First-principles data

Formula & Symmetry & Case & Functional & Remark & Result \\
\hline
rhombohedral CoPdGe₂Si₂ & R3m & substitutional aluminum on the silicon site (4-fold site), 1 in 8 & HSE06 & - & D(E) averaged from about 0.4 eV below to about 0.4 eV above E_F 0.205 states/eV per atom \\
cubic Zn₃PbS₄ & Pm-3m & - & SevenNet-l3i5 (machine-learned potential) & - & formation energy from the elements -0.4 eV atom⁻¹ \\
monoclinic TaSn₃S₄Se₄ & P2/m & substitutional tellurium on the sulfur site (next to 2 Sn and 1 Ta), 1 in 8 & r²SCAN+D3(BJ) & - & a 6.585 Å; unit-cell parameter b 3.707 Å; unit-cell parameter c 12.27 Å; mean distance between the dopant and its 3 nearest neighbours 2.857 Å; per-atom volume change ΔV/V_0 3.027 % \\
orthorhombic VNi₂Zn & Cmmm & - & PET-OMat-S (machine-learned potential) & - & incompressibility 168 GPa \\
rhombohedral CeC₃O₆H₃ & R3m & neutral carbon self-interstitial, 26-atom cell & PBEsol & doubtful & net magnetic moment of the simulation cell (spin only) 0.000 μB; spin polarization near E_F 56.49 % \\
RuCuO₄ & - & slab cut parallel to the (010) plane, about 9 Å thick ({100} on the underlying tetragonal axes), with Se for the outermost O & r²SCAN & - & computed band gap 0.0 eV \\
orthorhombic Ag₃AsS₄ & Pmn2₁ & substitutional copper on the arsenic site, 1 in 4 & HSE06 & doubtful: it includes the strain energy of another functional's geometry & ΔE_sub 3.5 eV \\
monoclinic MgPb₂SnSe₄ & C2/m & - & PBEsol & - & V/N 26 Å^3/atom \\
Sr3Au2Sn2 & C2/m & (001) surface, 22.7 Å film & r²SCAN+D3(BJ)-ATM & - & D(E) averaged from about 0.2 eV below to about 0.2 eV above E_F 0.647 states/eV per atom \\
tetragonal Co₄Pt₃ & I4/mmm & (101) slab, 7.9 Å film & r²SCAN & - & work function Φ 4.8 eV \\
Ta₂BSe₂ & - & substitutional phosphorus on the selenium site in a sheet, 1 in 14 & r²SCAN+D3(BJ)-ATM & doubtful & work function Φ 5.2 eV \\
CaAuAl & P4/nmm & (100) surface, 10.7 Å film & r²SCAN+SOC & - & work function Φ 3.7 eV \\
trigonal Ni₂AuInSb & P3m1 & neutral nickel self-interstitial, 45-atom cell, from the pure elements & BLYP & doubtful: it includes the strain energy of another functional's geometry & formation energy 0.8 eV \\
IrRhCoAl3 & P4mm & (110) surface, 4.2 Å film & r²SCAN & - & spin polarization near E_F -5.56 %; largest single-site spin moment (m_max) 1.597 μB \\
MnPd₂Ga & - & slab cut parallel to the (100) plane, about 8 Å thick ({110} on the underlying tetragonal axes) & PBEsol & - & a 3.955 Å; unit-cell parameter b 7.189 Å; mean distance to the closest neighbouring atom 2.617 Å; thickness between the outermost atoms 6.096 Å \\
Sc6Al2CO & Fm-3m & Zn substituting for Al, 1 in 8 & HSE06 & - & D(E) averaged from about 0.4 eV below to about 0.4 eV above E_F 0.361 states/eV per atom \\